First-principles data

LaSeTeTl [P-6m2, hexagonal] was studied in DFT (LDA), where its calculated band gap equals 1.36 eV.

Mo4S6TeSe [P1] was studied in B3PW91, where its calculated band gap equals 1.75 eV.

Within hybrid DFT (HSE06), Ce3Te4 [I-43d] is found to have a calculated band gap of 0.00 eV.

KO2Y [P6_3/mmc, hexagonal] (pressure: 10 GPa) was studied in DFT (r2SCAN), where its calculated band gap equals 4.73 eV.

Within DFT-PBEsol, In2SnO [P63/mmc] is found to have a calculated band gap of 0.00 eV.

Al4As3InSb2 [I-4m2, tetragonal] was studied in DFT (r2SCAN), where its calculated band gap equals 1.10 eV.

Within HSE03, CaAlBr6 [Fm-3m] is found to have a calculated band gap of 0.00 eV.

Within hybrid DFT (HSE06), Lu2SiZn3 [Fmmm, orthorhombic] (lattice fixed to that of Sc2Zn3Si) is found to have a calculated band gap of 0.00 eV.

Within hybrid DFT (HSE06), KN2Nb [Fd-3m, cubic] is found to have a calculated band gap of 2.43 eV.

As2Se3 [C2/m, monoclinic] (pressure: 4.5 GPa) was studied in B3LYP, where its calculated band gap equals 1.15 eV. Measurements on As2Se3 (amorphous) at ambient pressure find an optical gap of 1.77 eV.

Within hybrid DFT (HSE06), CaGe3Ni3O12Si [R-3, rhombohedral] is found to have a calculated band gap of 4.08 eV.

Ir3O6Rb [C2/m, monoclinic] was studied in hybrid DFT (HSE06), where its calculated band gap equals 0.00 eV.

Within hybrid DFT (HSE06), PtS4Sn [P-4m2, tetragonal] is found to have a calculated band gap of 2.22 eV.

Within GW (G₀W₀@r²SCAN), GaInAs2 [Pmc21] is found to have a calculated band gap of 0.70 eV. In experiments on Ga0.5In0.5As (alloy, F-43m), the band gap is 0.72 eV (polycrystal, 300 K, direct, n = 5e16 to 2.5e18 cm-3, photoconductivity).

Within r²SCAN-L, AuO2Sr [R-3m, rhombohedral] is found to have a calculated band gap of 0.00 eV.

Within hybrid DFT (HSE06), GeMg2O4 [C2/m, monoclinic] (lattice fixed to that of Mg2SnO4) (remark: doubtful: a control may not isolate what it is meant to, or may not be quite as described) is found to have a calculated band gap of 4.36 eV. When GeMg2O4 (spinel, Fd-3m) is measured, the optical gap is 5.1 eV (film, spectroscopic ellipsometry).

Within rSCAN, Ag2Mn2NiO6 [R-3, rhombohedral] (remark: not the ground state) is found to have a calculated band gap of 1.32 eV.

C52H32N6 [P-1, triclinic] (pressure: 0.5 GPa) was studied in rVV10 (remark: doubtful: the cell isn't fully relaxed), where its calculated band gap equals 1.31 eV.

Cs4RbCuSb2 [R-3m] (+2% uniaxial strain along [1-100], other dimensions held) was studied in HLE17, where its calculated band gap equals 1.13 eV.

C4HfNbTaW [Cm, monoclinic] ([001] axis strained by -1.5%, remaining dimensions unchanged) was studied in hybrid DFT (HSE06), where its calculated band gap equals 0.00 eV.

Within hybrid DFT (HSE06), GdLaO3 [P2/c, monoclinic] is found to have a calculated band gap of 5.30 eV.

BGeSi2 [C2/m, monoclinic] was studied in hybrid DFT (HSE06) (remark: doubtful: a label or description may not fit the structure that was computed), where its calculated band gap equals 0.00 eV.

Within DFT (r2SCAN), Al4GeRu6Si [C2/m, monoclinic] (-1% [100] uniaxial strain) is found to have a calculated band gap of 0.00 eV.

AgS2Sb [Pnma, orthorhombic] (+1% biaxial (010) strain at constant perpendicular cell length) was studied in hybrid DFT (HSE06), where its calculated band gap equals 1.92 eV. Experiment gives unstrained AgS2Sb (phase not stated) a band gap of 1.73 eV.